When a neutral In monovacancy in beta-InSe (In-rich limit, 32-atom supercell) is calculated with PBE+D3(BJ), the E_f is 2.4 eV.
We ran PET-OMat-S+D3(BJ) (machine-learned potential) on K3SbS4 (space group Cmc21) and found that its heat of formation is -1.0 eV/atom.
We ran r2SCAN on a Sn substitutional on Tl in Li3Te3Tl (space group Pm-3m) (substituted fraction x = 1/4) (remark: doubtful) and found that its density of states within about 0.4 eV of the Fermi energy is 0.268 states/eV per atom.
When the rock-salt HfN (001) surface (space group Fm-3m) (11.2 Å slab) is calculated with PBEsol, the vacuum work function is 2.4 eV. In the lab, HfN (Fm-3m) shows a work function of 3.7 eV.
We ran PBE on GeSc2SeTe3 (space group Imm2) (remark: doubtful: it includes the strain energy of another functional's geometry) and found that its heat of formation is -0.9 eV/atom.
When a neutral W monovacancy (site 2 of 3) in C2SiW (space group P3m1) (relative to the pure elements, supercell of 48 atoms) is calculated with PBE (remark: doubtful: the cell isn't fully relaxed), the E_f is 2.5 eV.
When the rock-salt CdS (001) surface (space group Fm-3m) (5.4 Å slab) is calculated with PBE (remark: doubtful: it includes the strain energy of another functional's geometry), the surface energy γ is 0.2 J/m^2.
We ran RPBE on the MnP-type GeNi (001) surface (5.7 Å slab) (remark: doubtful: it includes the strain energy of another functional's geometry) and found that its surface energy γ is 1.3 J/m^2.
When the AgAl2Cu (100) surface (space group Imm2) (7.3 Å slab) is calculated with PBE, the mean nearest-neighbour distance is 2.589 angstrom, the height difference between the highest and lowest nuclei in the film is 5.848 angstrom and the minimum distance between any two atoms is 2.482 angstrom.
We ran PBE on the MoSi4W (110) surface (space group Cmme) (7.8 Å slab) and found that its density of states within about 0.2 eV of the Fermi energy is 0.428 states/eV per atom.
We ran r²SCAN+D3(BJ) on a two-dimensional crystal of BiSbSeTe2 (space group P21/m) (N = 2 layers) and found that its electron effective mass is 0.10 mₑ.
When neutral Bi on the Y site in half-Heusler BiNiY (24-atom simulation cell) is calculated with PBEsol, the mean outward NN displacement Δr around the defect is -0.013 angstrom and the maximum host-atom displacement Δr_max is 0.046 angstrom.